Calculated properties

Formula, Symmetry, System, Method, Lowest zone-centre optic mode frequency (negative when imaginary) [cm^-1], Average ε∞
Ba2F2ClI, "P4mm, No. 99", under uniaxial strain of +1% in the [110] direction, DFT-PBEsol, 60.71, 3.358